First-principles data

Crystal; Symmetry; Case; Functional; Result
NaCoF₄(010) surface; Cmmm, #65; 3.6 Å thick film; GGA-PBEsol; surface energy 0.19 J m-2
KHS (potassium hydrosulfide); P2₁/m, #11; -; r2SCAN meta-GGA; computed lowest direct band-gap energy E_dir 3.981 eV